Relaxed structures from a DFT study of the aqueous oxidation of the Si-Si bond of SiH(SiH3)2-SiH3 (a cluster model of silicon) by HO2⁻; 1 further explicit water, multistep oxidation

They can include metastable forms and fragments. Learned potentials proposed many of the starting structures.

The reactants' complex (13 H, 3 O and 4 Si atoms, charge -1, singlet), relaxed in B3LYP-D4 in a continuum of water:
20
pbc="F F F"
Si 1.833 -0.821 1.33
Si 1.313 0.769 -0.308
Si 1.144 -0.263 -2.407
Si -0.618 1.953 0.234
O -0.992 -0.737 0.198
O -1.891 -0.984 -0.932
O -2.552 -0.829 2.239
H 3.196 -0.595 1.894
H 0.882 -0.768 2.471
H 1.819 -2.201 0.775
H 2.471 1.721 -0.406
H 0.9 -1.724 -2.287
H 0.053 0.323 -3.232
H 2.411 -0.088 -3.174
H -1.748 1.713 -0.706
H -1.058 1.754 1.638
H -0.358 3.427 0.116
H -1.927 -0.802 1.424
H -2.115 -0.084 -1.229
H -2.763 -1.765 2.361

The products' complex (13 H, 3 O and 4 Si atoms, charge -1, singlet), relaxed in B3LYP-D4 in a continuum of water:
20
pbc="F F F"
Si 2.111 -0.712 1.014
Si 1.132 -0.462 -1.122
Si -0.342 -2.29 -1.391
Si -2.377 0.946 0.923
O 0.396 0.966 -1.302
O 1.135 2.909 0.343
O -2.063 1.029 -0.685
H 1.111 -0.447 2.088
H 3.257 0.213 1.248
H 2.62 -2.099 1.222
H 2.234 -0.689 -2.116
H -1.116 -2.204 -2.664
H 0.407 -3.58 -1.417
H -1.335 -2.384 -0.285
H -3.848 1.022 1.103
H -1.886 -0.322 1.528
H -1.743 2.07 1.669
H 0.519 2.851 1.087
H 0.854 2.173 -0.279
H -1.066 1.009 -0.963

An intermediate (13 H, 3 O and 4 Si atoms, charge -1, singlet), relaxed in B3LYP-D4 in a continuum of water:
20
pbc="F F F"
Si -2.029 -0.432 -1.356
Si -1.117 0 0.76
Si -0.356 -2.047 1.611
Si 0.644 1.587 0.979
O 0.817 1.353 -0.913
O 1.884 2.196 -1.464
O 2.066 -0.974 -1.589
H -2.467 0.822 -2.03
H -3.223 -1.324 -1.282
H -1.038 -1.1 -2.241
H -2.246 0.42 1.647
H 0.314 -1.876 2.93
H 0.644 -2.645 0.682
H -1.445 -3.049 1.79
H 0.359 1.658 2.514
H 0.435 3.057 0.759
H 2.067 1.154 1.161
H 1.565 -0.162 -1.317
H 1.427 3.044 -1.602
H 1.699 -1.682 -1.04

An intermediate (13 H, 3 O and 4 Si atoms, charge -1, singlet), relaxed in B3LYP-D4 in a continuum of water:
20
pbc="F F F"
Si 1.959 1.678 -0.785
Si 0.286 0.493 0.35
Si -1.835 1.455 0.693
Si 0.847 -1.532 1.386
O -0.448 -0.307 -1.239
O 0.522 -1.147 -1.941
O -2.41 -2.098 -0.688
H 1.75 3.146 -0.608
H 3.305 1.382 -0.211
H 2.068 1.449 -2.258
H 0.748 1.229 1.682
H -2.357 1.025 2.024
H -1.686 2.939 0.767
H -2.924 1.191 -0.292
H 0.096 -1.661 2.671
H 0.592 -2.792 0.628
H 2.293 -1.546 1.759
H 0.828 -0.56 -2.654
H -1.945 -2.896 -0.396
H -1.687 -1.447 -0.887
